DFT results

When interstitial silver diffusion in wurtzite ZnO (q = +1) is calculated with RPA+ on HSE06's orbitals (remark: this method missed its lab check), the barrier height for (0 0 1) in-plane migration is 0.47 eV.
When the fluorine-zinc pair (F_{O}–Zn_{In}) in bixbyite In2O3 is calculated with HSE06, the M_tot (q = +1) is 1 Bohr magnetons and the M_tot (q = 0) is 0 Bohr magnetons.
We ran HSE06 on selenium on the aluminum site (Se_{Al}) in rhombohedral MgAl2Se4 (R-3m, No. 166) and found that its charge-state transition level (-1/-3) referenced to the VBM is 1.74 eV and its charge-state transition level (-1/-3) under the CBM is 0.34 eV.
We ran r2SCAN on the (0 1 0) surface plane of orthorhombic Mg2GaVN4 (Pmn2_1, No. 31) (terminated by Mg2N2 over GaVN) and found that its energy of filled surface states above the top of the valence band is 0.20 eV and its azimuthally averaged tensile surface stress is -0.7 N/m.
We ran r2SCAN with HSE06 band edges on a sulfur atom occupying an oxygen lattice site (S_{O}) in palmierite-type Sr3(PO4)2 (Wyckoff site 6c, atomic coordinates 0, 0, 0.33) and found that its charge-state transition level (+2/0) referenced to the VBM is 1.57 eV, its charge-state transition level (+2/0) under the CBM is 5.87 eV, its charge-state transition level (0/-2) referenced to the VBM is 6.30 eV and its charge-state transition level (0/-2) under the CBM is 1.14 eV.
When the (0 1 1) surface plane of monoclinic GaAl3N4 (Pm, No. 6) (terminated by GaAlN2 over Al2N2, from the bulk band edges) is calculated with r2SCAN, the electron affinity is 2.03 eV.
We ran r2SCAN+rVV10 with HSE06 band edges on Se vacancy in Ge8Se7S (P-1) (site 2i at 0.39 0.41 0.65) (remark: further charges may be stable) and found that its charge-state transition level (+2/0) referenced to the VBM is 0.40 eV and its charge-state transition level (+2/0) under the CBM is 1.01 eV.
When monoclinic PbLa2I8 (C2/m, No. 12) is calculated with r2SCAN+rVV10, the ΔE_hull is 28 meV/atom, the cohesion energy is 3.57 eV per atom, the density ρ is 5.49 g cm⁻³ and the ΔHf (incl. SOC) is -1.425 eV per atom.
When the (10-11) surface plane of rhombohedral Ti2Ru3As2 (R3m, No. 160) (terminated by Ti over Ru, As, Ru, Ti and Ru, from the bulk band edges) is calculated with HSE06, the electron affinity is 2.35 eV.
When a neutral missing barium atom (v_{Ba}) in orthorhombic Ba3Al2N4 (Pnna, No. 52) (Wyckoff 8e, x = 0.12, y = 0.16, z = 0.41, barium-rich growth conditions) is calculated with r2SCAN, the defect formation enthalpy ΔHf is 3.63 eV.
When S vacancy in Tl3Cu3Ta2S8 (C2) (site 4c at 0.17 1.0 0.93) is calculated with r2SCAN+rVV10 with HSE06 band edges (remark: further charges may be stable), the charge-state transition level (-1/-2) referenced to the VBM is 2.44 eV and the charge-state transition level (-1/-2) under the CBM is 0.18 eV.
When a neutral missing selenium atom (v_{Se}) in hexagonal WMoSe4 (P-6m2, No. 187) (Se-rich chemical potentials, lattice site 2i (2/3, 1/3, 0.37)) is calculated with r2SCAN+rVV10, the defect formation enthalpy ΔHf is 3.04 eV.